Simulation summary

Crystal & Symmetry & Case & Functional & Remark & Result \\
\hline
elementary step CHCHCHC* → CHCHC* + CH* over silicon-terminated ZrSi₂(021) indexed with c < a < b & - & - & optB88-vdW//rev-vdW-DF2 & the same calculation in rev-vdW-DF2 missed its lab check & activation barrier from the adsorbed reactant 1.23 eV \\
gaseous Al(N(CH3)2)2(EtCp) & - & 10 Pa diluted in 100 Pa N₂ & unimolecular rate theory on ωB97M-V//PBE0-D3(BJ) & this method missed its lab check on main-group rates & log10 of an upper bound on the total one-step unimolecular decomposition rate in s⁻¹ (100 °C) -10.3; log10 of an upper bound on the total one-step unimolecular decomposition rate in s⁻¹ (200 °C) -5.3; log10 of an upper bound on the total one-step unimolecular decomposition rate in s⁻¹ (300 °C) -1.9; log10 of an upper bound on the total one-step unimolecular decomposition rate in s⁻¹ (400 °C) 1.0; temperature at which an upper bound on the total one-step unimolecular decomposition rate reaches 0.01 s⁻¹ 295 °C \\
hydroxylated monoclinic HfO2(001), with 7.6 bridging OH per nm² & - & reaction O-H* + ZrCl4 → O-ZrCl3* + HCl (first ligand exchange), in-plane supercell area of 1.06 nm² & r2SCAN+rVV10 & - & highest occupied level of the slab (after the step, with any gaseous product gone, relative to vacuum) -7.95 eV; lowest unoccupied level of the slab (after the step, with any gaseous product gone, relative to vacuum) -3.32 eV; change in the cell's outward dipole (after the step, with any gaseous product gone, from the surface before the step) -0.54 e Å \\
wz-GaN:Mg,Ti with 16.7% Mg and 16.7% Ti as percentages of all cation sites & - & (0001) film, ε_xx = ε_yy = 0%, single SQS cell (Ga₃₂Mg₈Ti₈N₄₈) & r2SCAN+rVV10 & - & effective coordination number of Ga 3.9; mean bond length of Ga 1.947 Å; effective coordination number of Mg 3.9; mean bond length of Mg 2.053 Å; effective coordination number of Ti 3.9; mean bond length of Ti 1.924 Å \\
the reaction Co(CO)4(g) + SiH2Cl2(g) → CoSi(s) + 4 CO(g) + 2 HCl(g) & - & - & r2SCAN+rVV10//rev-vdW-DF2 & this method missed its lab check, putting depositions too far uphill & electronic reaction energy 2.92 eV; reaction free energy with each gas at 1 bar (200 °C) 0.28 eV; reaction free energy with each gas at 1 bar (300 °C) -0.22 eV; reaction free energy with each gas at 1 bar (400 °C) -0.72 eV \\
orthorhombic Sb₂Se₃ & - & B_{Sb} center, substitutional on Wyckoff letter c (multiplicity 4), selenium coordination number 6, mean neighbour distance 2.95 Å & HSE06 & a further charge may be stable; a charge may not be stable; a lower state may be missing & lowest stable charge -2 e \\
the reaction Ru(chd)(CO)2* → Ru(CO)2* + chd* on Ru(0001) & - & chd: 1,3-cyclohexadiene & rev-vdW-DF2 & this method missed its lab check; DFT didn't follow the whole path; the saddle is mainly another motion than the bond's breaking & activation barrier from the adsorbed reactant 1.35 eV \\
In3AlAs4 & P-43m & Cl on As's site, an ordered alloy & r2SCAN+rVV10 with HSE06 band edges & spin-orbit coupling matters here, and is left out & transition level above valence band (+2/0) 0.86 eV; transition level below conduction band (+2/0) 0.18 eV \\
bare Si(100) in the p(2×2) buckled-dimer reconstruction & - & S atom (bonded to 2 H, and to Si of the surface) of intact adsorbed H2S, at a coverage of 0.85/nm² & PBEsol ΔSCF on r2SCAN+rVV10 geometries & not checked against measurements; at best metastable, as a reacted form is lower & core-level S 2p3/2 binding-energy shift (relative to S bonded to 2 H in gaseous H2S) -0.84 eV \\
O on N's site in a stack of monoclinic HfO2(010) between TiN(001) electrodes with 7.5 more O per nm² & - & depth in electrode 4.4 Å (from interface 1), coordination 6 Ti, sheet density 9.4×10¹³ cm⁻² & PBEsol & one site in one model & Bader charge of the O atom -1.36 e \\
the gas-phase reaction MoCp2H2 → MoCp2H + H & - & - & a collision-limit estimate on ωB97M(2)//PBE0-D3(BJ) & not checked against measurements & log10 of an upper bound on the high-pressure rate constant in s⁻¹ (200 °C) -15.0; log10 of an upper bound on the high-pressure rate constant in s⁻¹ (300 °C) -9.4; log10 of an upper bound on the high-pressure rate constant in s⁻¹ (400 °C) -5.5 \\
bare W(110) versus amorphous Si3N4 with 4.3 NH2 and 4.3 NH per nm² & - & initial uptake of bis(tert-butylimido)bis(dimethylamido)molybdenum after the inhibitor aniline (100 Pa; a layer with a one-molecule gap in each cell wherever it stays), precursor at 10 Pa & transition-state theory on rev-vdW-DF2//r2SCAN+rVV10 (no better than guessing on published processes) & this method missed its lab check on sticking probabilities; first steps on ideal surfaces, not a film's selectivity; one patch of a glass that a learned potential made; the slab has a lower form; this approach missed its lab check on selectivity; uptake on W(110) may be too high & log10 of the uptake rate on W(110) over that on Si3N4 (150 °C) 6.9; log10 of the uptake rate on W(110) over that on Si3N4 (250 °C) 7.3 \\
[Ru(OH)₂(H₂O)₄]⁺ + H⁺ + e⁻ = [Ru(OH)(H₂O)₅]⁺ (aqueous) & - & - & ωB97M-V/SMD//B3LYP-D4 with no outer waters & this method missed its lab check; the method's mean absolute error on like measurements is 0.49 V & standard reduction potential vs SHE 0.12 V \\
the reaction Al(N(CH3)2)2Cl* → Al(N(CH3)2)2* + Cl* on Al/Ni-terminated NiAl(110) & - & - & r2SCAN+rVV10//rev-vdW-DF2 & the same calculation in rev-vdW-DF2 missed its lab check; the saddle has no imaginary mode on a rigid slab & activation barrier from the adsorbed reactant 0.87 eV; energy of the transition state relative to the gas-phase reactant -2.00 eV \\
amorphous Si₂N₂O slab bearing NH₂ (1.7 nm⁻²), OH (3.4 nm⁻²) and NH (3.4 nm⁻²) & - & reaction C3H9OSi* + H* → C3H10OSi at a full inhibitor layer of (dimethylamino)trimethylsilane (bound by SiMe3(NMe2) + H* → SiC3H9* + C2H7N; 2.5 per nm²), A = 1.18 nm² per cell & transition-state theory on rev-vdW-DF2//r2SCAN+rVV10 & r2SCAN+rVV10 missed its lab check on layers' densities and losses; an upper limit; from a constrained structure, not a true saddle; its edge-sharing tetrahedra may be unusually reactive; one patch of a glass that a learned potential made; the loss may only thin the layer; the slab has a lower form; with estimated vibrations & log10 of the net rate per site in s⁻¹, ignoring competing reactions (150 °C) -27.0; log10 of the net rate per site in s⁻¹, ignoring competing reactions (250 °C) -19.3; log10 of the net rate per site in s⁻¹, ignoring competing reactions (350 °C) -14.0; log10 of the net rate per site in s⁻¹, ignoring competing reactions (450 °C) -10.2 \\
c-In₂O₃ & - & C_{O}–Hᵢ, lowest-energy structure taken separately for each charge & HSE06 & not checked against measurements & relaxation volume (charge -1, Fermi level at the valence band top) 7.8 Å³; relaxation volume (charge -1, Fermi level at the conduction band bottom) 1.8 Å³; slope of the formation energy with tensile biaxial strain in the (001) plane (charge -1, Fermi level at the valence band top, minimum over orientations) -104 meV/%; slope of the formation energy with tensile biaxial strain in the (001) plane (charge -1, Fermi level at the valence band top, maximum over orientations) -69 meV/%; slope of the formation energy with tensile strain under uniaxial stress along [110] (charge -1, Fermi level at the valence band top, minimum over orientations) -37 meV/%; slope of the formation energy with tensile strain under uniaxial stress along [110] (charge -1, Fermi level at the valence band top, maximum over orientations) -22 meV/% \\
the reaction SiF* + H* → HF* + Si* on Mo/Si-terminated tetragonal MoSi2(110) & - & - & optB88-vdW//rev-vdW-DF2 & the same calculation in rev-vdW-DF2 missed its lab check; a lower path, on which other bonds change too, may exist & activation barrier from the separately adsorbed reactants 2.07 eV \\
Si₃₂C₁₆O₄₈H₃₂ model of organosilicate glass (SiCOH) in which one bridge in four is CH₂ & - & reaction Si-C + H2 → Si-H + H-C of one molecule with one Si-C bond, for one 1.88 Å Si–C bond selected for low transition-state energy, attacked Si coordinated by 1 O and 3 C, leaving C by 2 H and 2 Si, at 107°, 108° and 117° to the breaking bond & PBE0-D3(BJ) on r2SCAN+rVV10 geometries & the glass is a bond-switching model & calculated gap of the cell at Γ (before the molecule comes) 7.17 eV; calculated gap of the cell at Γ (with the molecule beside it, before it reacts) 7.22 eV; calculated gap of the cell at Γ (at the transition state) 6.12 eV; calculated gap of the cell at Γ (in the product) 7.21 eV \\
tetragonal CuAl₂ (111) surface & I4/mcm & outer planes as cut: Al/Cu2/Al/Al2 at depths of 0.0/0.2/0.4/1.0 Å, axes: 6.0 × 6.0 × 4.9 Å & optB88-vdW//rev-vdW-DF2 & not checked against measurements & work function 4.36 eV \\
clean α-Al₂O₃(0001) surface & - & reaction Al* + CH3OH(g) → Al(OCH3)* + H* (on O) at a top Al atom (originally bonded to 3 O), surface area of 1.37 nm² per cell & rev-vdW-DF2//r2SCAN+rVV10 & not checked against measurements & reaction energy of the ligand's uptake -1.66 eV \\
graphite(0001) slab & - & one impact of a neutral 36 eV Ar atom, incident along the normal, aimed at a point 0.1 Å from the middle of the widest gap between the top atoms, on a line that passes 1.32 Å from C at the top and 1.36 Å from C at the top, slab at 0 K, at the moment of the greatest force on the projectile & r2SCAN molecular dynamics & one trajectory, not a mean & force on the projectile 33.2 eV/Å; distance from the projectile to the nearest C atom 1.82 Å; depth of the projectile (below the host's highest atom, negative above it) -0.99 Å; kinetic energy of the projectile 11.39 eV \\
amorphous In-Ga-O with In:Ga = 1:1 & - & Ga atom (bonded to 5 O; 3.86 Å from the defect) at an O vacancy (charge 0; the missing O was bonded to 3 In; nearest metals In at 1.7 Å, In at 1.9 Å, In at 2.6 Å, Ga at 3.4 Å and Ga at 3.5 Å) & HSE06 on r2SCAN geometries & such values missed their lab check; a learned potential made the glass & quadrupole coupling C_Q of ⁷¹Ga 19.4 MHz \\
a shorted capacitor of polar (Pca21) Hf0.5Zr0.5O2 (001) between W(110) electrodes & - & 8 cation planes thick, ordered alloy, bcc W strained to fit the film, abrupt single-domain model, polarization counted from cubic fluorite, with 1 O added for each outermost cation at its top interface & TASK on r2SCAN+rVV10 geometries & not checked against measurements & difference between the polarities in the two interfaces' mean electron barrier (polarized up minus down) -0.64 eV \\
monoclinic ZrO2 & P21/c & Ca on Zr's site, charge -2 & r2SCAN & - & Bader charge of O (mean over 2 atoms 2.2 Å from the defect's centre) -1.29 e; Bader charge of O (one atom 2.3 Å from the defect's centre, the lower in value of 2 sorts there) -1.35 e; Bader charge of O (one atom 2.3 Å from the defect's centre, the higher in value of 2 sorts there) -1.29 e; Bader charge of O (mean over 3 atoms 2.4 Å from the defect's centre) -1.35 e; Bader charge of Zr (one atom 3.3 Å from the defect's centre) 2.64 e; Bader charge of Zr (mean over 4 atoms 3.4 Å from the defect's centre) 2.65 e \\
wurtzite-type Zn₀.₆₇Mg₀.₃₃O containing Hf at 4.17% of cation sites and charge-balancing cation vacancies at 4.17% of cation sites & - & cell and ions relaxed to zero stress, single Zn₂₈Mg₁₆Hf₂O₄₈ SQS cell & PBEsol & not checked against measurements & longitudinal sound speed along c at open circuit 5.47 km/s \\
gas-phase dissociation GaMe2(dmae)⁺ → GaMe(dmae)⁺ + CH3 & - & dmae: 2-dimethylaminoethoxo & ωB97M-V//ωB97X-D3(BJ) & not checked against measurements & dissociation energy at 0 K 0.44 eV \\
O vacancy adjacent to the Si(001)/SiO₂ interface in model 2 & - & 1.4 Å into the amorphous SiO2 from interface 1, total charge 0, reaction: Si-Si + H2O → Si-OH + H-Si & HSE06 & one path at one site in one model; the reactants have a lower arrangement; not checked against measurements & energy of the initial state relative to the neutral site alone and H2O in the gas 0.08 eV \\
amorphous form of InGaZnO₄ & - & O atom (neighbours Ga at 1.95 Å (which has 4 O), In at 2.15 Å (5 O), In at 2.20 Å (5 O), In at 2.31 Å (5 O)), defect-free, melt-quenched sample 1, broadened by 1 eV, energy scale aligned to the experimental peak of ZnO & r2SCAN with a full core hole & not checked against measurements; a learned potential made the glass & peak cross-section of the O K-edge absorption (1st of 3 peaks) 1.20 Mb; peak cross-section of the O K-edge absorption (2nd of 3 peaks) 0.59 Mb; peak cross-section of the O K-edge absorption (3rd of 3 peaks) 0.38 Mb \\
free-standing InSe monolayer with an Se adatom & - & - & HSE06 & the same atoms are lower as another defect; such values missed their lab check & transition level above valence band (+1/0) 0.12 eV; transition level below conduction band (+1/0) 2.15 eV; transition level relative to the vacuum level (+1/0) -6.32 eV \\
OH-terminated amorphous SiO₂ (4.1 OH nm⁻²) & - & reaction MoF6 → MoF5* + F* at a full inhibitor layer of ethanol (bound by EtOH + OH* → C2H5O* + H2O; 3.4 per nm²), less one molecule per cell,, A = 1.45 nm² per cell & rev-vdW-DF2//r2SCAN+rVV10 & not checked against measurements; one patch of a glass that a learned potential made; the slab has a lower form & transition-state energy (relative to the separated reactants) 0.67 eV; activation barrier (from the adsorbed state) 0.94 eV \\
zinc blende Al0.75Sc0.25N with Si on 12.5% of the cation sites and compensating vacancies on 4.17% of the cation sites & - & stress-free, one quasi-random Al28Sc12Si6N48 cell & r2SCAN+rVV10 & not checked against measurements & energy relative to the wurtzite phase 85.9 meV per formula unit \\
the gas-phase ligand exchange SiH2Cl2 + Al(C2H5)3 → SiHCl2CH2CH3 + AlH(C2H5)2 & - & - & r2SCAN-D4//ωB97X-D3(BJ) & not checked against measurements & activation enthalpy at 298 K (from separated reactants, singlet path) 41.9 kJ/mol \\